AM05 run on LiAgS (lithium silver sulfide) (space group F-43m, #216) finished: mean atomic volume = 17.3 Å³/atom
N12 run on Sc3SiTe2 (space group Immm, #71) finished: DOS near EF (about ±0.2 eV) = 0.387 states/eV per atom
HSE06 hybrid DFT run on NaTlCdS2 (sodium thallium cadmium sulfide) (space group C2/m, #12) finished: theoretical electronic band gap = 1.95 eV
HSE06 hybrid DFT run on Sr2AgMg intermetallic (space group Amm2, #38) finished: bulk elastic modulus = 22 GPa
r2SCAN meta-GGA run on InGa3AsSb3 (space group R3m, #160), -1.5% biaxial strain in the (0001) plane finished: minimum optical phonon frequency ω_min at the Γ point (imaginary modes negative) = 32.52 cm-1
HISS run on TiRuAl4 intermetallic (space group Amm2, #38) finished: DOS near EF (about ±0.2 eV) = 0.356 states/eV per atom
PET-OMAD-S (machine-learned potential) run on ZnAlPS (space group R3m, #160) finished: bulk elastic modulus = 78 GPa
DFT-LDA run on Sn2Sc2Se5 (tin scandium selenide) (space group P-3m1, #164) finished: minimum optical phonon frequency ω_min at the Γ point (imaginary modes negative) = 38.93 cm-1
SevenNet-l3i5 (machine-learned potential) run on Ca2IrPtN2 (calcium iridium platinum nitride) (space group Pmmm, #47) finished: isotropic shear modulus μ (Hill approximation) = 34.03 GPa, Young's modulus (Voigt–Reuss–Hill average) = 90.73 GPa, Hill-averaged Poisson ratio = 0.333, longitudinal sound speed in the polycrystalline material = 4.065 km/s, transverse wave speed cT in a polycrystalline solid = 2.035 km/s, ΘD (elastic) = 265.9 K
r2SCAN meta-GGA run on CaMgZnAl intermetallic (space group F-43m, #216) finished: formation energy per atom = -0.15 eV/atom
r2SCAN+D3(BJ) run on MgPb3SeTe3 (space group R3m, #160) finished: theoretical electronic band gap = 0.81 eV
DFT (PBEsol) run on BaMgAl3 intermetallic (space group I-4m2, #119) finished: formation energy per atom = -0.20 eV/atom